Task: estimate the PET-OMat-S (machine-learned potential) result for InAg (#187).
Answer: lowest optical phonon at the zone centre (negative if imaginary) 72.35 cm⁻¹

Task: estimate the rSCAN result for nickel trialuminide (NiAl3) (#166) (under biaxial strain of -1.5% in the (0001) plane).
Answer: density of states within about 0.2 eV of the Fermi level 0.282 states/eV per atom and mean Fermi velocity 7.835 10⁵ m/s

Q: What does DFT-PBEsol give for Ni7Co2Mn3 (#10)?
A: The density of states within about 0.4 eV of the Fermi level is 1.288 states/eV per atom, the spin polarisation near the Fermi level is 20.99 % and the largest spin moment on one atom is 2.728 μB.

Q: What does rigid-ion Morse (force field) give for TiMg2SiO6 (#146) (under biaxial strain of +0.8% in the (10-10) plane)?
A: The volume is 10 Å³/atom.

Q: What does DFT-PBE give for Nb4Co7Ge6 (Im-3m) (on the lattice of Zr4Co7Ge6)?
A: The net magnetic moment is 0.3 μB/atom.

Q: What does HSE06@PBE give for SnGe2Si3N8 (#6) (-2% strain applied along the [100] axis)?
A: The computed smallest direct gap is 4.100 eV.

Q: What does PBE+D3(BJ) give for VSnSe4 (P3m1)?
A: The formation energy is -0.4 eV/atom.

Q: What does DFT-PBE give for Co5Ge2Si3 (P4/mmm)?
A: The lattice constant a is 2.790 Å, the lattice constant c is 14.78 Å, the density is 7.564 g/cm³, the mean distance to the nearest neighbour is 2.425 Å, the shortest distance from Ge to its first shell of neighbours is 2.527 Å and the longest distance from Ge to its first shell of neighbours is 3.158 Å.

Task: estimate the DFT (LDA) result for TlCuO2 (#194) (remark: doubtful).
Answer: density of states within about 0.2 eV of the Fermi level 0.274 states/eV per atom

Task: estimate the PBE0@PBE result for AlIn3B2N6 (#8) (2.5 GPa).
Answer: computed smallest direct gap 2.442 eV

Task: estimate the DFT-PBE result for Ta2ScLuO8 (#3) (under biaxial strain of -0.8% in the (001) plane).
Answer: volume 12 Å³/atom

Task: estimate the DFT-r2SCAN result for Al3P2As (Imm2) (remark: doubtful: it includes the strain energy of another functional's geometry).
Answer: formation energy -0.7 eV/atom